Simulation summary

r2SCAN+U+rVV10 gives monoclinic CuGeO<sub>3</sub> (copper germanate) (P2<sub>1</sub>/c, No. 14) a density of 6.03 g/cm^3 and a ΔE vs. competing phases of 66 meV/atom. As measured, CuGeO3 (Pmma) has a density of 5.1 g/cm³ (300 K).